Computed values

MACE-MPA-0 (machine-learned potential) gives GaInS$_2$ [#123] a B$_0$ of 51 GPa.